Simulation summary

A (110)-oriented surface of Bi2OSr3 (space group Cmcm) (3.8 Å slab) was studied in PBEsol, where its E_vac − EF equals 3.72 eV.
Within PBEsol, a (100)-oriented surface of CuMg4Rh3 (space group I4/mmm) (4.4 Å slab) is found to have an E_vac − EF of 3.81 eV.
Within PBEsol, the (110) surface of Ti5Mn4Co (space group P4/mmm) (4.2 Å film) is found to have an E_vac − EF of 4.23 eV.
A (101)-oriented surface of Nb4NiP (space group P4/mcc) (3.8 Å slab) was studied in PBEsol, where its E_vac − EF equals 4.09 eV.
The (110) surface of HgSnBi2 (space group Fm-3m) (5.4 Å film) was studied in r2SCAN (remark: doubtful), where its E_vac − EF equals 4.11 eV.
Within BLYP, a thin (100)-oriented layer of BaPdSn3 (thickness ~10 Å, Ni replacing the outermost Pd atoms) is found to have an E_vac − EF of 2.98 eV.
A (100)-oriented surface of CaGe2Rh2 (space group P4/nmm) (6.3 Å slab) was studied in PBEsol, where its E_vac − EF equals 3.99 eV.
A (11-20)-oriented surface of CoCuSn2 (space group P-6m2) (10.0 Å slab) was studied in HSE12s (remark: doubtful), where its E_vac − EF equals 4.40 eV.
The (101) surface of AgCu4 (space group P4/mmm) (10.6 Å film) was studied in PBEsol, where its E_vac − EF equals 4.53 eV.
A (100)-oriented surface of Sc4SiTe3 (space group I4/mmm) (5.7 Å slab) was studied in HSE06, where its E_vac − EF equals 3.55 eV.
The (110) surface of ZnAl3 (space group P4/mmm) (6.0 Å film) was studied in HISS, where its E_vac − EF equals 4.61 eV.
Within r2SCAN, a (100)-oriented surface of MgMnP (space group P4/nmm) (7.4 Å slab) is found to have an E_vac − EF of 4.33 eV.
Within rev-vdW-DF2, a (111)-oriented surface of MoZn3 (space group Pm-3m) (4.4 Å slab) is found to have an E_vac − EF of 4.58 eV.
Within r2SCAN, a thin (100)-oriented layer of AlIr4 (~9 Å thick ({310} of the parent cubic lattice), outermost Ir replaced by Cu) is found to have an E_vac − EF of 4.76 eV.
A (11-20)-oriented surface of AlIn2N3 (space group P-3m1) (9.4 Å slab) was studied in r2SCAN+D4, where its E_vac − EF equals 4.64 eV.
Within WC, a (001)-oriented surface of AuBaGa2 (space group Cmcm) (14.4 Å slab) is found to have an E_vac − EF of 2.77 eV.
Within HSE06, the (10-10) surface of Mg2Si (space group P-62m) (6.1 Å film) is found to have an E_vac − EF of 3.97 eV.
The (110) surface of inverse Heusler Fe2CoSi (space group F-43m) (5.9 Å film) was studied in r2SCAN+rVV10, where its E_vac − EF equals 4.88 eV.
A (100)-oriented surface of CoSiY (space group P4/nmm) (5.9 Å slab) was studied in BEEF-vdW, where its E_vac − EF equals 3.54 eV.
A (0001)-oriented surface of AgAu3 (space group P6_3/mmc) (7.2 Å slab) was studied in r2SCAN, where its E_vac − EF equals 5.19 eV.
A (11-20)-oriented surface of PdSeY2 (space group R-3m) (7.9 Å slab) was studied in WC, where its E_vac − EF equals 3.28 eV.
A (11-20)-oriented surface of B4CrTa (space group P6/mmm) (9.2 Å slab) was studied in r2SCAN (remark: doubtful), where its E_vac − EF equals 5.08 eV.
Within HSE06, a (100)-oriented surface of CoFe3 (space group P4/nmm) (4.2 Å slab) is found to have an E_vac − EF of 3.60 eV.
A (10-10)-oriented surface of Pt3Sr2Zn6 (space group P-62m) (6.7 Å slab) was studied in r2SCAN+SOC, where its E_vac − EF equals 3.17 eV.
The (100) surface of LaAgZn2 (space group Pnma) (10.5 Å film) was studied in HISS, where its E_vac − EF equals 3.18 eV.
A (100)-oriented surface of Ba3CaSr2 (space group Cmmm) (9.9 Å slab) was studied in r2SCAN+SOC, where its E_vac − EF equals 2.43 eV.
A (10-10) film of YPt2Sn (about 12 Å thick, with Pd for the outermost Pt) was studied in PBEsol, where its E_vac − EF equals 3.60 eV.
Within r2SCAN, a (001)-oriented surface of SnTaTi (space group I4/mmm) (21.9 Å slab) is found to have an E_vac − EF of 4.09 eV.
Within PBEsol, a thin (10-10)-oriented layer of Ag5Pt (~13 Å thick ({11-20} of the parent hexagonal lattice), outermost Ag replaced by Hg) is found to have an E_vac − EF of 4.27 eV.
Within MS-PBEl, a (110)-oriented surface of BiMg2Pd (space group P4/mmm) (4.6 Å slab) is found to have an E_vac − EF of 3.85 eV.
A (11-20)-oriented surface of Cu2Ru3TaTi4 (space group R3m) (4.3 Å slab) was studied in PBEsol, where its E_vac − EF equals 4.20 eV.
Within r2SCAN, a (11-20)-oriented surface of AlC2SnTi4 (space group P-6m2) (6.2 Å slab) is found to have an E_vac − EF of 3.54 eV.